Crystal; Space group; System; lab value; Functional; Result
8H-ZnS; P63mc; Cl substituting for S (site 1 of 4), 1 in 24; undoped ZnS (8H, P63mc): band gap 3.83 eV; PBE; "calculated widest gap in the density of states around EF 1.692 eV; calculated E_gap (HOMO-LUMO) 0.000 eV"
Mn₂TiB₆; R3̄m; -; -; r2SCAN+rVV10; calculated VBM–CBM gap 0.00 eV